Calculated properties

At the r2SCAN + SOC level, palladium vanadium sulfide (PdVS2) (space group R-3m) shows a magnetic anisotropy constant K of 0.036 MJ/m³ and a MCA energy of 0.015 meV per magnetic atom. According to r2SCAN + SOC, holes in the valence band of lanthanum silver antimonide (LaAgSb2) (space group P4/nmm) (remark: The undoped crystal's own electrons and holes change the coefficient by 10 μV/K or more up to 10²¹ per cm³ at 300 K, up to 10²¹ at 600 K and up to 10²¹ at 900 K, and the second set's often at heavier doping and lower temperature too. Those values, of which some even have their sign reversed, hang on the overlap, and on giving electrons and holes the same relaxation time. r2SCAN can close a real gap) has a Seebeck coefficient α for a doping density of 1e+18/cm³ at 600 K of -28 μV/K, a Seebeck coefficient α for a doping density of 1e+19/cm³ at 600 K of -28 μV/K and a Seebeck coefficient α for a doping density of 1e+20/cm³ at 600 K of -31 μV/K.